Relaxed structures from a DFT study of RuSi (Pm-3m); under a constant hydrostatic tension of 2 GPa, in tension along [111]

They can include metastable forms, forms that only their symmetry keeps from distorting, and reference structures, such as a clean host or a free molecule. Many lattices were held, and may come from another functional.

The crystal (RuSi), relaxed in r2SCAN with its tensile strain held at 1% and its other strains free, under a hydrostatic tension of 2 GPa:
{"group": "R-3m", "cell": {"a": 4.115, "c": 5.109}, "sites": [["Ru", "3a", 0, 0, 0], ["Si", "3b", 0, 0, 0.5]]}

The crystal (RuSi), relaxed in r2SCAN with its tensile strain held at 2.5% and its other strains free, under a hydrostatic tension of 2 GPa:
{"group": "R-3m", "cell": {"a": 4.095, "c": 5.185}, "sites": [["Ru", "3a", 0, 0, 0], ["Si", "3b", 0, 0, 0.5]]}

The crystal (RuSi), relaxed in r2SCAN with its tensile strain held at 5% and its other strains free, under a hydrostatic tension of 2 GPa:
{"group": "R-3m", "cell": {"a": 4.064, "c": 5.311}, "sites": [["Ru", "3a", 0, 0, 0], ["Si", "3b", 0, 0, 0.5]]}

The crystal (RuSi), relaxed in r2SCAN with its tensile strain held at 7.5% and its other strains free, under a hydrostatic tension of 2 GPa:
{"group": "R-3m", "cell": {"a": 4.037, "c": 5.437}, "sites": [["Ru", "3a", 0, 0, 0], ["Si", "3b", 0, 0, 0.5]]}

The crystal (RuSi), relaxed in r2SCAN with its tensile strain held at 10% and its other strains free, under a hydrostatic tension of 2 GPa:
{"group": "R-3m", "cell": {"a": 4.012, "c": 5.564}, "sites": [["Ru", "3a", 0, 0, 0], ["Si", "3b", 0, 0, 0.5]]}

The crystal (RuSi), relaxed in r2SCAN with its tensile strain held at 12.5% and its other strains free, under a hydrostatic tension of 2 GPa:
{"group": "R-3m", "cell": {"a": 3.988, "c": 5.69}, "sites": [["Ru", "3a", 0, 0, 0], ["Si", "3b", 0, 0, 0.5]]}

The crystal (RuSi), relaxed in r2SCAN with its tensile strain held at 15% and its other strains free, under a hydrostatic tension of 2 GPa:
{"group": "R-3m", "cell": {"a": 3.965, "c": 5.817}, "sites": [["Ru", "3a", 0, 0, 0], ["Si", "3b", 0, 0, 0.5]]}

The crystal (RuSi), relaxed in r2SCAN with its tensile strain held at 17.5% and its other strains free, under a hydrostatic tension of 2 GPa:
{"group": "R-3m", "cell": {"a": 3.941, "c": 5.943}, "sites": [["Ru", "3a", 0, 0, 0], ["Si", "3b", 0, 0, 0.5]]}

The crystal (RuSi), relaxed in r2SCAN with its tensile strain held at 20% and its other strains free, under a hydrostatic tension of 2 GPa:
{"group": "R-3m", "cell": {"a": 3.919, "c": 6.07}, "sites": [["Ru", "3a", 0, 0, 0], ["Si", "3b", 0, 0, 0.5]]}

The crystal (RuSi), relaxed in r2SCAN with its tensile strain held at 25% and its other strains free, under a hydrostatic tension of 2 GPa:
{"group": "R-3m", "cell": {"a": 3.876, "c": 6.323}, "sites": [["Ru", "3a", 0, 0, 0], ["Si", "3b", 0, 0, 0.5]]}

The crystal (RuSi), relaxed in r2SCAN with its tensile strain held at 27.5% and its other strains free, under a hydrostatic tension of 2 GPa:
{"group": "R-3m", "cell": {"a": 3.854, "c": 6.449}, "sites": [["Ru", "3a", 0, 0, 0], ["Si", "3b", 0, 0, 0.5]]}

The crystal (RuSi), relaxed in r2SCAN with its tensile strain held at 30% and its other strains free, under a hydrostatic tension of 2 GPa:
{"group": "R-3m", "cell": {"a": 3.833, "c": 6.576}, "sites": [["Ru", "3a", 0, 0, 0], ["Si", "3b", 0, 0, 0.5]]}

The crystal (RuSi), relaxed in r2SCAN with its tensile strain held at 32.5% and its other strains free, under a hydrostatic tension of 2 GPa:
{"group": "R-3m", "cell": {"a": 3.812, "c": 6.702}, "sites": [["Ru", "3a", 0, 0, 0], ["Si", "3b", 0, 0, 0.5]]}

The crystal (RuSi), relaxed in r2SCAN with its tensile strain held at 22.5% and its other strains free, under a hydrostatic tension of 2 GPa:
{"group": "R-3m", "cell": {"a": 3.897, "c": 6.196}, "sites": [["Ru", "3a", 0, 0, 0], ["Si", "3b", 0, 0, 0.5]]}

The crystal (RuSi), relaxed in PBEsol with its tensile strain held at 1% and its other strains free, under a hydrostatic tension of 2 GPa:
{"group": "R-3m", "cell": {"a": 4.112, "c": 5.105}, "sites": [["Ru", "3a", 0, 0, 0], ["Si", "3b", 0, 0, 0.5]]}

The crystal (RuSi), relaxed in PBEsol with its tensile strain held at 2.5% and its other strains free, under a hydrostatic tension of 2 GPa:
{"group": "R-3m", "cell": {"a": 4.092, "c": 5.181}, "sites": [["Ru", "3a", 0, 0, 0], ["Si", "3b", 0, 0, 0.5]]}

The crystal (RuSi), relaxed in PBEsol with its tensile strain held at 5% and its other strains free, under a hydrostatic tension of 2 GPa:
{"group": "R-3m", "cell": {"a": 4.061, "c": 5.307}, "sites": [["Ru", "3a", 0, 0, 0], ["Si", "3b", 0, 0, 0.5]]}

The crystal (RuSi), relaxed in PBEsol with its tensile strain held at 7.5% and its other strains free, under a hydrostatic tension of 2 GPa:
{"group": "R-3m", "cell": {"a": 4.033, "c": 5.434}, "sites": [["Ru", "3a", 0, 0, 0], ["Si", "3b", 0, 0, 0.5]]}

The crystal (RuSi), relaxed in PBEsol with its tensile strain held at 10% and its other strains free, under a hydrostatic tension of 2 GPa:
{"group": "R-3m", "cell": {"a": 4.008, "c": 5.56}, "sites": [["Ru", "3a", 0, 0, 0], ["Si", "3b", 0, 0, 0.5]]}

The crystal (RuSi), relaxed in PBEsol with its tensile strain held at 12.5% and its other strains free, under a hydrostatic tension of 2 GPa:
{"group": "R-3m", "cell": {"a": 3.984, "c": 5.686}, "sites": [["Ru", "3a", 0, 0, 0], ["Si", "3b", 0, 0, 0.5]]}

The crystal (RuSi), relaxed in PBEsol with its tensile strain held at 15% and its other strains free, under a hydrostatic tension of 2 GPa:
{"group": "R-3m", "cell": {"a": 3.959, "c": 5.813}, "sites": [["Ru", "3a", 0, 0, 0], ["Si", "3b", 0, 0, 0.5]]}

The crystal (RuSi), relaxed in PBEsol with its tensile strain held at 17.5% and its other strains free, under a hydrostatic tension of 2 GPa:
{"group": "R-3m", "cell": {"a": 3.935, "c": 5.939}, "sites": [["Ru", "3a", 0, 0, 0], ["Si", "3b", 0, 0, 0.5]]}

The crystal (RuSi), relaxed in PBEsol with its tensile strain held at 20% and its other strains free, under a hydrostatic tension of 2 GPa:
{"group": "R-3m", "cell": {"a": 3.912, "c": 6.066}, "sites": [["Ru", "3a", 0, 0, 0], ["Si", "3b", 0, 0, 0.5]]}

The crystal (RuSi), relaxed in PBEsol with its tensile strain held at 22.5% and its other strains free, under a hydrostatic tension of 2 GPa:
{"group": "R-3m", "cell": {"a": 3.889, "c": 6.192}, "sites": [["Ru", "3a", 0, 0, 0], ["Si", "3b", 0, 0, 0.5]]}

The crystal (RuSi), relaxed in PBEsol with its tensile strain held at 25% and its other strains free, under a hydrostatic tension of 2 GPa:
{"group": "R-3m", "cell": {"a": 3.867, "c": 6.318}, "sites": [["Ru", "3a", 0, 0, 0], ["Si", "3b", 0, 0, 0.5]]}

The crystal (RuSi), relaxed in PBEsol with its tensile strain held at 30% and its other strains free, under a hydrostatic tension of 2 GPa:
{"group": "R-3m", "cell": {"a": 3.824, "c": 6.571}, "sites": [["Ru", "3a", 0, 0, 0], ["Si", "3b", 0, 0, 0.5]]}

The crystal (RuSi), relaxed in PBEsol with its tensile strain held at 32.5% and its other strains free, under a hydrostatic tension of 2 GPa:
{"group": "R-3m", "cell": {"a": 3.802, "c": 6.697}, "sites": [["Ru", "3a", 0, 0, 0], ["Si", "3b", 0, 0, 0.5]]}

The crystal (RuSi), relaxed in PBEsol with its tensile strain held at 35% and its other strains free, under a hydrostatic tension of 2 GPa:
{"group": "R-3m", "cell": {"a": 3.78, "c": 6.824}, "sites": [["Ru", "3a", 0, 0, 0], ["Si", "3b", 0, 0, 0.5]]}

The crystal (RuSi), relaxed in PBEsol with its tensile strain held at 37.5% and its other strains free, under a hydrostatic tension of 2 GPa:
{"group": "R-3m", "cell": {"a": 3.759, "c": 6.95}, "sites": [["Ru", "3a", 0, 0, 0], ["Si", "3b", 0, 0, 0.5]]}

The crystal (RuSi), relaxed in PBEsol with its tensile strain held at 40% and its other strains free, under a hydrostatic tension of 2 GPa:
{"group": "R-3m", "cell": {"a": 3.737, "c": 7.076}, "sites": [["Ru", "3a", 0, 0, 0], ["Si", "3b", 0, 0, 0.5]]}

The crystal (RuSi), relaxed in PBEsol with its tensile strain held at 27.5% and its other strains free, under a hydrostatic tension of 2 GPa:
{"group": "R-3m", "cell": {"a": 3.845, "c": 6.445}, "sites": [["Ru", "3a", 0, 0, 0], ["Si", "3b", 0, 0, 0.5]]}

The crystal (RuSi), relaxed in PBEsol with its tensile strain held at 42.5% and its other strains free, under a hydrostatic tension of 2 GPa:
{"group": "R-3m", "cell": {"a": 3.716, "c": 7.203}, "sites": [["Ru", "3a", 0, 0, 0], ["Si", "3b", 0, 0, 0.5]]}

The crystal (RuSi), relaxed in RPBE with its tensile strain held at 1% and its other strains free, under a hydrostatic tension of 2 GPa:
{"group": "R-3m", "cell": {"a": 4.166, "c": 5.172}, "sites": [["Ru", "3a", 0, 0, 0], ["Si", "3b", 0, 0, 0.5]]}

The crystal (RuSi), relaxed in RPBE with its tensile strain held at 2.5% and its other strains free, under a hydrostatic tension of 2 GPa:
{"group": "R-3m", "cell": {"a": 4.145, "c": 5.249}, "sites": [["Ru", "3a", 0, 0, 0], ["Si", "3b", 0, 0, 0.5]]}

The crystal (RuSi), relaxed in RPBE with its tensile strain held at 5% and its other strains free, under a hydrostatic tension of 2 GPa:
{"group": "R-3m", "cell": {"a": 4.113, "c": 5.377}, "sites": [["Ru", "3a", 0, 0, 0], ["Si", "3b", 0, 0, 0.5]]}

The crystal (RuSi), relaxed in RPBE with its tensile strain held at 7.5% and its other strains free, under a hydrostatic tension of 2 GPa:
{"group": "R-3m", "cell": {"a": 4.085, "c": 5.505}, "sites": [["Ru", "3a", 0, 0, 0], ["Si", "3b", 0, 0, 0.5]]}

The crystal (RuSi), relaxed in RPBE with its tensile strain held at 10% and its other strains free, under a hydrostatic tension of 2 GPa:
{"group": "R-3m", "cell": {"a": 4.059, "c": 5.633}, "sites": [["Ru", "3a", 0, 0, 0], ["Si", "3b", 0, 0, 0.5]]}

The crystal (RuSi), relaxed in RPBE with its tensile strain held at 12.5% and its other strains free, under a hydrostatic tension of 2 GPa:
{"group": "R-3m", "cell": {"a": 4.034, "c": 5.761}, "sites": [["Ru", "3a", 0, 0, 0], ["Si", "3b", 0, 0, 0.5]]}

The crystal (RuSi), relaxed in RPBE with its tensile strain held at 15% and its other strains free, under a hydrostatic tension of 2 GPa:
{"group": "R-3m", "cell": {"a": 4.01, "c": 5.889}, "sites": [["Ru", "3a", 0, 0, 0], ["Si", "3b", 0, 0, 0.5]]}

The crystal (RuSi), relaxed in RPBE with its tensile strain held at 17.5% and its other strains free, under a hydrostatic tension of 2 GPa:
{"group": "R-3m", "cell": {"a": 3.985, "c": 6.017}, "sites": [["Ru", "3a", 0, 0, 0], ["Si", "3b", 0, 0, 0.5]]}

The crystal (RuSi), relaxed in RPBE with its tensile strain held at 20% and its other strains free, under a hydrostatic tension of 2 GPa:
{"group": "R-3m", "cell": {"a": 3.963, "c": 6.145}, "sites": [["Ru", "3a", 0, 0, 0], ["Si", "3b", 0, 0, 0.5]]}

The crystal (RuSi), relaxed in RPBE with its tensile strain held at 22.5% and its other strains free, under a hydrostatic tension of 2 GPa:
{"group": "R-3m", "cell": {"a": 3.94, "c": 6.273}, "sites": [["Ru", "3a", 0, 0, 0], ["Si", "3b", 0, 0, 0.5]]}

The crystal (RuSi), relaxed in RPBE with its tensile strain held at 25% and its other strains free, under a hydrostatic tension of 2 GPa:
{"group": "R-3m", "cell": {"a": 3.918, "c": 6.401}, "sites": [["Ru", "3a", 0, 0, 0], ["Si", "3b", 0, 0, 0.5]]}

The crystal (RuSi), relaxed in RPBE with its tensile strain held at 27.5% and its other strains free, under a hydrostatic tension of 2 GPa:
{"group": "R-3m", "cell": {"a": 3.897, "c": 6.529}, "sites": [["Ru", "3a", 0, 0, 0], ["Si", "3b", 0, 0, 0.5]]}

The crystal (RuSi), relaxed in RPBE with its tensile strain held at 32.5% and its other strains free, under a hydrostatic tension of 2 GPa:
{"group": "R-3m", "cell": {"a": 3.854, "c": 6.785}, "sites": [["Ru", "3a", 0, 0, 0], ["Si", "3b", 0, 0, 0.5]]}

The crystal (RuSi), relaxed in RPBE with its tensile strain held at 35% and its other strains free, under a hydrostatic tension of 2 GPa:
{"group": "R-3m", "cell": {"a": 3.833, "c": 6.913}, "sites": [["Ru", "3a", 0, 0, 0], ["Si", "3b", 0, 0, 0.5]]}

The crystal (RuSi), relaxed in RPBE with its tensile strain held at 37.5% and its other strains free, under a hydrostatic tension of 2 GPa:
{"group": "R-3m", "cell": {"a": 3.812, "c": 7.041}, "sites": [["Ru", "3a", 0, 0, 0], ["Si", "3b", 0, 0, 0.5]]}

The crystal (RuSi), relaxed in RPBE with its tensile strain held at 40% and its other strains free, under a hydrostatic tension of 2 GPa:
{"group": "R-3m", "cell": {"a": 3.791, "c": 7.169}, "sites": [["Ru", "3a", 0, 0, 0], ["Si", "3b", 0, 0, 0.5]]}

The crystal (RuSi), relaxed in RPBE with its tensile strain held at 42.5% and its other strains free, under a hydrostatic tension of 2 GPa:
{"group": "R-3m", "cell": {"a": 3.77, "c": 7.297}, "sites": [["Ru", "3a", 0, 0, 0], ["Si", "3b", 0, 0, 0.5]]}

The crystal (RuSi), relaxed in RPBE with its tensile strain held at 45% and its other strains free, under a hydrostatic tension of 2 GPa:
{"group": "R-3m", "cell": {"a": 3.748, "c": 7.425}, "sites": [["Ru", "3a", 0, 0, 0], ["Si", "3b", 0, 0, 0.5]]}

The crystal (RuSi), relaxed in RPBE with its tensile strain held at 30% and its other strains free, under a hydrostatic tension of 2 GPa:
{"group": "R-3m", "cell": {"a": 3.876, "c": 6.657}, "sites": [["Ru", "3a", 0, 0, 0], ["Si", "3b", 0, 0, 0.5]]}
